First-principles data

Calculations on interstitial-type O defect near the boundary of non-crystalline HfO₂ on non-crystalline In₃GaZn₂O₈ (distance to interface 1 = 5.9 Å, in a-HfO₂, local coordination 2 Hf + 1 O at q = +2, 3 Hf at q = -2) with HISS (remark: one site in one model; shallow levels aren't counted; includes a wider rearrangement of the stack; the defect moves or rebonds away from this site) yield an equilibrium trap charge state with EF at Ev of a-In₃GaZn₂O₈ of 2 e and a stable defect charge for the Fermi level at the bottom of the conduction band of amorphous In₃GaZn₂O₈ of -2 e.